DFT results

At the r2SCAN level, Zr$_{5}$TaPd$_{2}$Zn$_{4}$ (I4/mmm, #139) (remark: doubtful: the cell and its end members may not have kept one structure) shows an enthalpy of mixing ΔH$_{mix}$ from the P4/mmm end members Zr$_{3}$PdZn$_{2}$ and Ta$_{3}$PdZn$_{2}$ of 2.732 meV atom⁻¹.
At the AM05 level, ZrTa$_{2}$PdZn$_{2}$ (I4mm, #107) (remark: doubtful: it includes the strain energy of another functional's geometry) shows an enthalpy of mixing ΔH$_{mix}$ from the P4/mmm end members Zr$_{3}$PdZn$_{2}$ and Ta$_{3}$PdZn$_{2}$ of 21.00 meV atom⁻¹.
According to r2SCAN, ZrTa$_{5}$Pd$_{2}$Zn$_{4}$ (I4/mmm, #139) (remark: doubtful: the cell and its end members may not have kept one structure) has an enthalpy of mixing ΔH$_{mix}$ from the P4/mmm end members Zr$_{3}$PdZn$_{2}$ and Ta$_{3}$PdZn$_{2}$ of 8.768 meV atom⁻¹.